Sc2RhZn (space group P4/mmm), (110) surface plane, 9.1 Å slab
functional: r2SCAN meta-GGA
electronic DOS in a window of about ±0.2 eV centered on the Fermi energy: 0.725 states/eV per atom

Fe2Co3, (0001) film, about 10 Å thick ({111} on the underlying cubic axes)
functional: BEEF-vdW
remark: not the ground state
electronic DOS in a window of about ±0.2 eV centered on the Fermi energy: 1.387 states/eV per atom
spin polarization near EF: -70.97 %
maximum site-projected spin moment: 2.552 μ_B

BaAu2GaAl (space group P4/nmm)
functional: DFT (PBEsol)
electronic DOS in a window of about ±0.2 eV centered on the Fermi energy: 0.574 states/eV per atom

NiAs-type cobalt monosulfide, (10-10) surface plane, 8.6 Å slab
functional: HSE06 hybrid DFT
electronic DOS in a window of about ±0.2 eV centered on the Fermi energy: 0.316 states/eV per atom

Ti2CoCu (space group Fm-3m), (110) surface plane, 6.3 Å slab
functional: r2SCAN meta-GGA
electronic DOS in a window of about ±0.2 eV centered on the Fermi energy: 0.940 states/eV per atom

MnNi4Ge (space group C2/m)
functional: HSE06 hybrid DFT
electronic DOS in a window of about ±0.2 eV centered on the Fermi energy: 0.266 states/eV per atom
spin polarization near EF: 0.96 %
maximum site-projected spin moment: 3.912 μ_B

Ti6CSb2 (space group Fm-3m), (111) surface plane, 19.1 Å slab
functional: HSE06 hybrid DFT
electronic DOS in a window of about ±0.2 eV centered on the Fermi energy: 0.612 states/eV per atom

Mg2NiGa3, (010) surface slab, ~8 Å thick, indexed on the ordered crystal's axes, outermost Mg replaced by Cd
functional: r2SCAN meta-GGA
remark: doubtful
electronic DOS in a window of about ±0.2 eV centered on the Fermi energy: 0.376 states/eV per atom